Task: estimate the r2SCAN result for the (100) surface plane of Cd3SeS2 (Imm2) (film thickness 6.3 Å).
Answer: mean nearest-neighbour (NN) spacing 2.508 Å, height difference between the highest and lowest nuclei in the film 4.654 Å and shortest interatomic distance d_min 2.461 Å

Task: estimate the mBJ result for Pb substituting for In in InGa2AlO6 (R3) (1 in 4).
Answer: total magnetization of the cell 1 μB and maximum local spin moment 0.292 μB